Calculated properties

When Ga2NaRbSi2 (P4mm, No. 99) is calculated with r2SCAN, the formation energy is -0.05 eV/atom.
We ran SevenNet-l3i5 (machine-learned potential) on Al4InSb5 (Cm, No. 8) and found that its formation energy is -0.16 eV/atom.
When Pb2Cs2I4ClBr (Amm2, No. 38) is calculated with r2SCAN+SOC, the formation energy is -1.39 eV/atom.
We ran LDA on TaTi2GeSi5 (C2, No. 5) and found that its formation energy is -0.59 eV/atom.
When Na4Rb2KCsTe4 (I4mm, No. 107) is calculated with PBEsol, the formation energy is -0.99 eV/atom.
We ran PET-OMat-S (machine-learned potential) on NbTi5 (P6/mmm, No. 191) and found that its formation energy is 0.04 eV/atom.
When RhFe2 (Fd-3m, No. 227) is calculated with RPA@PBEsol (remark: doubtful: it includes the strain energy of another functional's geometry), the formation energy is 0.09 eV/atom.
We ran PBEsol on TiPtZn (Cmcm) and found that its formation energy is -0.72 eV/atom.
When La3Ca3AsP2S3 (Cm, No. 8) is calculated with r2SCAN, the formation energy is -2.08 eV/atom.
We ran PBEsol on CoGe2I6 (C2/m, No. 12) (remark: doubtful: it includes the strain energy of another functional's geometry) and found that its formation energy is -0.41 eV/atom.
When Sr2CuGe (R3m) is calculated with LDA, the formation energy is -0.38 eV/atom.
When Zn4BeMgSe6 (P3m1, No. 156) is calculated with LAK (remark: doubtful: it includes the strain energy of another functional's geometry), the formation energy is -0.95 eV/atom.